Computed values

| formula | system | functional | remark | result |
|---|---|---|---|---|
| (101) surface of α-cristobalite SiO2 with a single-silanol density of 4.9 nm⁻² | C atom (in C6H16HfN2; bonded to 2 H, N and C; one of 2 alike) of the adsorbed product of the step O-Hf(NEtMe)3* + H → O-Hf(NEtMe)2* + HNEtMe (earlier: Hf(NEtMe)4 binds at O-H and loses NEtMe as HNEtMe), surface concentration Γ = 0.61 nm⁻² | r2SCAN ΔSCF on r2SCAN+rVV10 geometries | not checked against measurements; the product may have lower forms | C 1s chemical shift referenced to the carbon atom bonded to 2 H, N and C in the free tetrakis(ethylmethylamido)hafnium molecule 0.02 eV; initial-state part of the C 1s shift (relative to C bonded to 2 H, N and C in gaseous Hf(NEtMe)4) 0.62 eV; final-state (screening) part of the C 1s shift (relative to C bonded to 2 H, N and C in gaseous Hf(NEtMe)4) -0.60 eV |
| Si(100)-p(2×2) (clean, buckled dimers) | C atom (bonded to 3 H and C) of intact adsorbed HNEtMe, surface concentration Γ = 0.85 nm⁻² | HSE06 ΔSCF on r2SCAN+rVV10 geometries | not checked against measurements | core-level C 1s binding-energy shift (relative to C bonded to 3 H and C in gaseous HNEtMe) 0.01 eV |
| 4H-silicon carbide | Si vacancy (V_Si), 4H polytype, charge -4, on the Si site with 4 C at 1.88 to 1.89 Å, atom: C with 3 Si at 1.77 Å, 2.1 Å from the defect | PBEsol ΔSCF on r2SCAN geometries | such values missed their lab check | C 1s XPS chemical shift vs. the equivalent site in the defect-free crystal -3.26 eV; ΔEB(C 1s) relative to the perfect-crystal C site average -3.29 eV |
| bare Co(0001) slab | C atom (in C8H10O2Ru; bonded to 3 C and Ru; one of 2 alike) of the adsorbed product of the step Ru(dmbd)(CO)3 → Ru(dmbd)(CO)2* + CO* (dmbd = 2,3-dimethylbutadiene), surface concentration Γ = 1.19 nm⁻² | PBEsol ΔSCF on r2SCAN+rVV10 geometries | not checked against measurements; the product may have lower forms; a charge-transfer final state, so the main line may lie higher | core-level C 1s binding-energy shift (relative to C bonded to 3 C and Ru in gaseous Ru(dmbd)(CO)3, after adding the adsorbate-free surface's work function) -1.32 eV |
| bare RuAl(110) | C atom (in CH3; bonded to 3 H, and to Al and 2 Ru of the surface; one of 2 alike) of reacted InMe3 (split into CH3In (on Al and Ru) and 2 × CH3 (on Al and Ru)), coverage 1.00 per nm² | r2SCAN ΔSCF on r2SCAN+rVV10 geometries | not checked against measurements; other products may be lower | ΔBE(C 1s) vs. C bonded to 3 H and In in InMe3(g) (adsorbate-free surface work function added) -0.39 eV; initial-state part of the C 1s shift (relative to C bonded to 3 H and In in gaseous InMe3, after adding the adsorbate-free surface's work function) 2.43 eV; final-state (screening) part of the C 1s shift (relative to C bonded to 3 H and In in gaseous InMe3, after adding the adsorbate-free surface's work function) -2.82 eV |
| bare, unpassivated (110) NiAl | C atom (in C2H6Ga; bonded to 3 H and Ga; one of 2 alike) of reacted GaMe3 (split into C2H6Ga (on Ni) and CH3 (on Al and Ni)), surface concentration Γ = 1.08 nm⁻² | r2SCAN ΔSCF on r2SCAN+rVV10 geometries | not checked against measurements; other products may be lower | C 1s XPS chemical shift vs. gas-phase Ga(CH3)3 (C bonded to 3 H and Ga) after adding the surface's pre-adsorption work function -1.49 eV; initial-state part of the C 1s shift (relative to C bonded to 3 H and Ga in gaseous GaMe3, after adding the adsorbate-free surface's work function) 0.82 eV; final-state (screening) part of the C 1s shift (relative to C bonded to 3 H and Ga in gaseous GaMe3, after adding the adsorbate-free surface's work function) -2.31 eV |
| Mo(110) surface with a 1/2 ML (2×1) oxygen overlayer in threefold sites | C atom (in C8H10O2Ru; bonded to 3 C and Ru; one of 2 alike) of reacted tricarbonyl(2,3-dimethylbutadiene)ruthenium (split into C8H10O2Ru (on Mo and O) and CO (on Mo)), surface concentration Γ = 0.89 nm⁻² | r2SCAN ΔSCF on r2SCAN+rVV10 geometries | not checked against measurements; other products may be lower | core-level C 1s binding-energy shift (relative to C bonded to 3 C and Ru in gaseous Ru(dmbd)(CO)3, after adding the adsorbate-free surface's work function) -1.06 eV; initial-state part of the C 1s shift (relative to C bonded to 3 C and Ru in gaseous Ru(dmbd)(CO)3, after adding the adsorbate-free surface's work function) 1.08 eV; final-state (screening) part of the C 1s shift (relative to C bonded to 3 C and Ru in gaseous Ru(dmbd)(CO)3, after adding the adsorbate-free surface's work function) -2.14 eV |
| Ru(0001) surface with a 1/4 ML p(2×2) oxygen adlayer in hcp hollow sites | C atom (bonded to 2 H, C and I) of intact adsorbed EtI, surface concentration Γ = 0.99 nm⁻² | RPBE ΔSCF on r2SCAN+rVV10 geometries | not checked against measurements | core-level C 1s binding-energy shift (relative to C bonded to 2 H, C and I in gaseous EtI, after adding the adsorbate-free surface's work function) -2.03 eV |
| bare W(110) slab | C atom (bonded to 2 H and 2 C) of intact adsorbed EtCOOH, surface concentration Γ = 0.88 nm⁻² | r2SCAN ΔSCF on r2SCAN+rVV10 geometries | not checked against measurements | core-level C 1s binding-energy shift (relative to C bonded to 2 H and 2 C in gaseous EtCOOH, after adding the adsorbate-free surface's work function) -1.54 eV; initial-state part of the C 1s shift (relative to C bonded to 2 H and 2 C in gaseous EtCOOH, after adding the adsorbate-free surface's work function) 0.61 eV; final-state (screening) part of the C 1s shift (relative to C bonded to 2 H and 2 C in gaseous EtCOOH, after adding the adsorbate-free surface's work function) -2.15 eV |
| Si0.5Ge0.5(100)-(2×1), with one H on each dimer atom | C atom (in C5H11O2; bonded to 3 H and C; one of 3 alike) of reacted tBuCOOH (turned into C5H11O2 (with H from the slab, on Si)), coverage 0.82 per nm² | HSE06 ΔSCF on r2SCAN+rVV10 geometries | not checked against measurements; one random arrangement of the alloy; other products may be lower | core-level C 1s binding-energy shift (relative to C bonded to 3 H and C in gaseous tBuCOOH) -1.00 eV |
| bare Ir(111) | C atom (bonded to 2 C and N, and to Ir of the surface) of intact adsorbed aniline, coverage 0.98 per nm² | RPBE ΔSCF on r2SCAN+rVV10 geometries | not checked against measurements | core-level C 1s binding-energy shift (relative to C bonded to N and 2 C in gaseous aniline, after adding the adsorbate-free surface's work function) -0.10 eV |
| bare monoclinic HfO2(-111) | C atom (bonded to 3 H and C) of intact adsorbed EtOH, coverage 0.76 per nm² | HSE06 ΔSCF on r2SCAN+rVV10 geometries | not checked against measurements | core-level C 1s binding-energy shift (relative to C bonded to 3 H and C in gaseous EtOH) -0.25 eV |
| β-Si3N4(0001) with 6.0 NH2 and 6.0 NH per nm² | C atom (in C10H24MoN3; bonded to N and 3 C; one of 2 alike) of the adsorbed product of the step N-H* + Mo(NtBu)2(NMe2)2 → N-Mo(NtBu)2(NMe2)* + HNMe2, coverage 0.67 per nm² | HSE06 ΔSCF on r2SCAN+rVV10 geometries | not checked against measurements; the product may have lower forms | core-level C 1s binding-energy shift (relative to C bonded to N and 3 C in gaseous Mo(NtBu)2(NMe2)2) -0.78 eV |
| hydroxylated α-Al2O3 (0001) facet with bridge-bonded OH at a surface concentration of 15.3/nm² | C atom (bonded to 3 H and C; one of 3 alike) of intact adsorbed AlEt3, surface concentration Γ = 0.73 nm⁻² | r2SCAN ΔSCF on r2SCAN+rVV10 geometries | not checked against measurements | C 1s CLS (zero at C attached to 3 H and C in gas-phase AlEt3) -1.74 eV; initial-state part of the C 1s shift (relative to C bonded to 3 H and C in gaseous AlEt3) -0.84 eV; final-state (screening) part of the C 1s shift (relative to C bonded to 3 H and C in gaseous AlEt3) -0.90 eV |
| amorphous InGaZnO4 surface at a coverage of 6.9 OH per nm² | C atom (in C2H6Ga; bonded to 3 H and Ga; one of 2 alike) of reacted GaMe3 (split into C2H6Ga (on O) and CH3 (on Ga)), surface concentration Γ = 0.86 nm⁻² | r2SCAN ΔSCF on r2SCAN+rVV10 geometries | not checked against measurements; one small patch, and a learned potential made the glass; the surface is metastable, as it has a lower form; other products may be lower | C 1s core-level shift (CLS) referenced to C with 3 H and one Ga as bonded neighbors in the free TMGa molecule -1.01 eV; initial-state part of the C 1s shift (relative to C bonded to 3 H and Ga in gaseous GaMe3) -0.05 eV; final-state (screening) part of the C 1s shift (relative to C bonded to 3 H and Ga in gaseous GaMe3) -0.96 eV |
| bare Rh(111) slab | C atom (in C2H5Zn; bonded to 3 H and C) of reacted ZnEt2 (split into C2H5Zn (on Rh) and C2H5 (on Rh)), surface concentration Γ = 1.01 nm⁻² | RPBE ΔSCF on r2SCAN+rVV10 geometries | not checked against measurements; other products may be lower; the hole is probably overscreened in this small cell; a charge-transfer final state, so the main line may lie higher | C 1s binding energy shift relative to C bonded to 3 H and C in gas-phase diethylzinc, after adding the work function of the adsorbate-free surface -0.97 eV |
| bare, unpassivated (100) TiN | C atom (bonded to O and Ru) of intact adsorbed tricarbonyl(2,3-dimethylbutadiene)ruthenium, surface concentration Γ = 0.86 nm⁻² | r2SCAN ΔSCF on r2SCAN+rVV10 geometries | not checked against measurements | C 1s core-level shift (work function of the adsorbate-free surface added) with respect to C bound to O and Ru in gaseous Ru(dmbd)(CO)3 -3.84 eV; initial-state part of the C 1s shift (relative to C bonded to O and Ru in gaseous Ru(dmbd)(CO)3, after adding the adsorbate-free surface's work function) -0.69 eV; final-state (screening) part of the C 1s shift (relative to C bonded to O and Ru in gaseous Ru(dmbd)(CO)3, after adding the adsorbate-free surface's work function) -3.15 eV |
| bare C54-TiSi2(001) | C atom (bonded to 3 H and Pt; one of 2 alike) of intact adsorbed Pt(MeCp)Me3, coverage 0.64 per nm² | PBEsol ΔSCF on r2SCAN+rVV10 geometries | not checked against measurements; the thin slab distorts; the surface is metastable, as it has a lower form; partly dissociated, with a bond stretched by over 18%; at best metastable, as a reacted form is lower | C 1s core-electron binding energy shift ΔCEBE relative to C with 3 H and Pt as bonded neighbours in Pt(MeCp)Me3 vapour, after adding the work function of the surface without the adsorbate -2.21 eV |
| SiO2/4H-SiC (polar faces, model 4) | C atom (bonded to 3 Si at 1.78 to 1.79 Å; 2.1 Å from the defect's centre; 6.0 Å into the 4H-SiC from the interface at the C face (000-1) of 4H-SiC) at a Si vacancy (charge -3; spin moment 1 μB; 3.9 Å into the 4H-SiC from the interface at the C face (000-1) of 4H-SiC) in a stack | HSE06 ΔSCF | atoms' shifts narrowly missed their lab check; one small model of the interface; the mean of any spin-split line | ΔBE (C 1s, same atom, with defect minus without) -3.06 eV |
| bare CoSi2(111), ending in a Si-Co-Si trilayer | C atom (in C4H10Ga; bonded to 3 H and C; one of 2 alike) of reacted GaEt3 (split into C4H10Ga (on Co and Si) and C2H5 (on Si)), coverage 0.91 per nm² | r2SCAN ΔSCF on r2SCAN+rVV10 geometries | not checked against measurements; other products may be lower | ΔEB(C 1s) relative to C bonded to 3 H and C in GaEt3(g), after adding the adsorbate-free surface's work function Φ -1.09 eV; initial-state part of the C 1s shift (relative to C bonded to 3 H and C in gaseous GaEt3, after adding the adsorbate-free surface's work function) 0.64 eV; final-state (screening) part of the C 1s shift (relative to C bonded to 3 H and C in gaseous GaEt3, after adding the adsorbate-free surface's work function) -1.73 eV |